DFT results

monoclinic Ag$_2$Se$_2$Sn in C2/c, monoclinic was studied in r²SCAN+rVV10, where its electrons per atom (filled shells, Ag 4d) equals 9.8, its band centre from the Fermi level (filled shells, Ag 4d) equals -4.76 eV, its electrons per atom (filled shells, Sn 5s) equals 1.9, its band centre from the Fermi level (filled shells, Sn 5s) equals -6.44 eV, its electrons per atom (filled shells, Sn 5p) equals 1.8 and its electrons per atom (filled shells, Se 4p) equals 4.7.

Within DFT (r2SCAN), hexagonal HoInIr in P$\bar{6}$2m, hexagonal is found to have an electrons per atom (filled shells, Ho 5d) of 2.1, a band centre from the Fermi level (filled shells, Ho 5d) of -2.70 eV, an electrons per atom (filled shells, Ir 5d) of 8.2, a band centre from the Fermi level (filled shells, Ir 5d) of -2.39 eV, an electrons per atom (filled shells, In 5s) of 1.1 and a band centre from the Fermi level (filled shells, In 5s) of -6.19 eV.